Computed values

When hexagonal Hf3Al3C5 [P63/mmc] (at 5 GPa) is calculated with WC, the D(E) averaged from about 0.4 eV below to about 0.4 eV above EF is 0.081 states/eV per atom. When Mn2FeCo [Pmm2] (+2% uniaxial strain along [001]) is calculated with GGA-PBE (remark: doubtful), the distance from Mn to its farthest first-shell neighbor is 2.555 Å and the average lateral strain is -0.469 %.